| Formula | Space group | Method | Remark | E_mix (ref. PbCd₂S₃ and PbCd₂Se₃, both Imm2) [meV/atom] |
|---|---|---|---|---|
| PbCd2SeS2 | Cm | DFT (r2SCAN) | doubtful: the cell and its end members may not have kept one structure | -1.601 |
| monoclinic PbCd₂Se₂S | Cm, No. 8 | DFT-PBEsol | doubtful: the cell and its end members may not have kept one structure | -0.352 |